Calculated properties

## monoclinic HfO2 (P2_1/c), Ag replacing Hf (Ag_Hf), charge 0, spin 1/2, about C1 symmetry, nucleus: O with 3 Hf at 2.07 to 2.15 Å, 2.68 Å from the atom with the most spin
DFT-HSE06 results
isotropic ¹⁷O HFCC: -4.17 MHz
electron–nuclear dipolar coupling constant T for ¹⁷O (A∥ = A_iso + 2T): -4.33 MHz
¹⁷O quadrupolar coupling constant CQ: 1.11 MHz
EFG asymmetry parameter η: 0.52
integrated spin magnetization in the atom's Voronoi volume: 0.023 electrons
s-orbital spin population in the atom's PAW sphere: 0.001 electrons

## alpha-Al2O3, Ga–vacancy defect pair (Ga_Al–V_O), charge +1, spin 1/2, about C1 symmetry, nucleus: O with 3 Al at 1.86 to 1.97 Å and 1 Ga at 1.90 Å, 1.9 Å from the atom with the most spin
r2SCAN on HSE06 geometries results
remark: this charge is never the stable one; in a test radical the isotropic part was over 25% off the all-electron value
isotropic ¹⁷O HFCC: -21.3 MHz
electron–nuclear dipolar coupling constant T for ¹⁷O (A∥ = A_iso + 2T): -6.37 MHz

## baddeleyite (ZrO2), Ir replacing Zr (Ir_Zr), charge +2, spin 3/2, about C1 symmetry, nucleus: O with 1 Ir at 1.93 Å and 2 Zr at 2.14 Å, 1.93 Å from the atom with the most spin
DFT-HSE06 results
isotropic ¹⁷O HFCC: -4.38 MHz
electron–nuclear dipolar coupling constant T for ¹⁷O (A∥ = A_iso + 2T): -5.49 MHz
¹⁷O quadrupolar coupling constant CQ: -5.42 MHz
EFG asymmetry parameter η: 0.19
integrated spin magnetization in the atom's Voronoi volume: 0.121 electrons
s-orbital spin population in the atom's PAW sphere: 0.002 electrons

## ordered Hf0.5Zr0.5O2 (Pc), La–Ti defect pair (La_Zr–Ti_Hf), polar orthorhombic phase, Hf and Zr in alternate (001) planes, charge 0, spin 1/2, about C1 symmetry, nucleus: O with 1 Ti at 1.92 Å, 1 O at 2.13 Å, 1 Zr at 2.13 Å and 1 La at 2.39 Å, 2.13 Å from the atom with the most spin
DD-PBE0 on HSE06 geometries results
remark: a lower, rearranged state exists
isotropic ¹⁷O HFCC: -52.2 MHz
electron–nuclear dipolar coupling constant T for ¹⁷O (A∥ = A_iso + 2T): -65.4 MHz
¹⁷O quadrupolar coupling constant CQ: -6.31 MHz
integrated spin magnetization in the atom's Voronoi volume: 0.401 electrons

## B1 MgO, Zr replacing Mg (Zr_Mg), charge 0, spin 1, about D4h symmetry, nucleus: O with 6 Mg at 2.08 to 2.12 Å, 4.73 Å from the atom with the most spin, mean of 8 alike
DD-PBE0 on HSE06 geometries results
isotropic ¹⁷O HFCC: -0.45 MHz
electron–nuclear dipolar coupling constant T for ¹⁷O (A∥ = A_iso + 2T): -0.13 MHz
¹⁷O quadrupolar coupling constant CQ: 0.31 MHz
integrated spin magnetization in the atom's Voronoi volume: 0.001 electrons

## beta-Ga2O3 (C2/m), Ca–Ga defect pair (Ca_Ga–Ga_i), charge +1, spin 1/2, on the Ga site with 6 O at a mean 2.00 Å, about C1 symmetry, nucleus: O with 3 Ga at 1.84 to 1.94 Å, 2.91 Å from the atom with the most spin
DFT-HSE06 results
remark: this charge is never the stable one
isotropic ¹⁷O HFCC: -89.6 MHz
electron–nuclear dipolar coupling constant T for ¹⁷O (A∥ = A_iso + 2T): -13.6 MHz
¹⁷O quadrupolar coupling constant CQ: 6.04 MHz
EFG asymmetry parameter η: 0.29
integrated spin magnetization in the atom's Voronoi volume: 0.088 electrons
s-orbital spin population in the atom's PAW sphere: 0.010 electrons